Computed values

| Crystal | Space group | Case | expt. | Theory | Remark | Electron band mass [m0] |
|---|---|---|---|---|---|---|
| Sn3S4Se2 | - | two-dimensional (2D) nanosheet, isotropic in-plane strain of +1% | - | DFT-PBEsol | doubtful | 0.34 |
| ordered CdS0.5Se0.5 | P3m1, no. 156 | +0.75% isotropic strain within the (11-20) plane | - | PBE+D3(BJ) | - | 0.10 |
| SiO2 | C2, no. 5 | - | SiO2 (amorphous): electron mass = 0.5 m_e (film, tunnelling effective mass, thermally grown thin oxide, Fowler-Nordheim tunnelling) | DFT-PBE | - | 0.58 |
| Cs3AgO | P6_3/mmc, no. 194 | -2% isotropic strain within the (10-10) plane | - | DFT (LDA) | doubtful | 0.52 |
| ordered Si1.5Ge1.5N4 | Pm, no. 6 | ε_biax = -2.25% in the (001) plane, all other strains zero | - | DFT-PBE | - | 0.49 |
| 2H-AgGaO2 | - | -2.4% isotropic strain within the (0001) plane | - | PBE+D3 | - | 0.30 |
| RbScOSe | Pmm2, no. 25 | - | - | DFT-PBEsol | - | 0.42 |
| GaInO3 | R32, no. 155 | +1.5% uniaxial deformation along [0001] | - | DFT-PBEsol | - | 0.18 |
| ZrSi2N4 | Pm, no. 6 | -2.4% uniaxial deformation along [010] | - | DFT (r2SCAN) | doubtful: the k-points may have missed a band edge, or a crossing of bands | 1.12 |
| Ga4TeSe2S | P3m1 | - | - | PBE+D3(BJ) | - | 0.12 |
| Au2PbS3 | Cc, no. 9 | -0.5% uniaxial deformation along [010] | - | optB86b-vdW | - | 0.36 |
| Hf2TiVO8 | Cm, no. 8 | -0.75% uniaxial deformation along [001] | - | DFT-PBEsol | doubtful | 2.40 |
| Hf2ZrGeO8 | R3m, no. 160 | - | - | r2SCAN+D3(BJ) | doubtful | 1.64 |
| KNbO3 | Pm-3m, no. 221 | -0.8% uniaxial deformation along [111] | - | DFT-PBEsol | - | 0.38 |
| ordered PbZr0.5Ti0.5O3 | Pmm2, no. 25 | +3% isotropic strain within the (001) plane | - | DFT (LDA) | doubtful: the cells may differ in a second way, such as a distortion that only some of them made, so their differences needn't come from the stated change | 0.33 |
| Bi2AsPO8 | C2, no. 5 | - | - | DFT-PBE | - | 0.88 |